{"compound": "Hf3TiAl2C2", "space_group": "P3m1", "system": "-1.5% biaxial strain in the (10-10) plane", "method": "r²SCAN", "calculated E_gap [eV]": 0.0}
{"compound": "CdCoAsCl", "space_group": "R3m", "system": "at 1 GPa", "method": "PET-MAD-S 1.6 (machine-learned potential)", "volume per atom [Å3/atom]": 20}
{"compound": "HgCdZnTe₃", "space_group": "P3m1", "method": "RPBE+D3", "remark": "doubtful: the gap is so narrow that the bands may be inverted", "me* [m_e]": 0.03}
{"compound": "SnSi4CGe4", "space_group": "R3m", "system": "at 6 GPa", "method": "PBE", "volume per atom [Å3/atom]": 20}
{"compound": "CaPbZr2O6", "space_group": "Amm2", "system": "at 16 GPa", "method": "HSE06@PBE", "calculated minimum direct band gap [eV]": 4.040}
{"compound": "CuAu-I ordered In₀.₅Ga₀.₅As", "space_group": "P4̄m2", "system": "under uniaxial strain of +3% in the [110] direction", "method": "r²SCAN", "volume per atom [Å3/atom]": 26}
{"compound": "Co2NiSi6", "space_group": "Immm", "system": "+0.5% uniaxial strain along [001]", "method": "PBEsol", "volume per atom [Å3/atom]": 13}
{"compound": "MnFeCo3Ni3", "space_group": "Pmm2", "method": "vdW-DF", "net magnetization [Bohr magnetons per atom]": 1.3}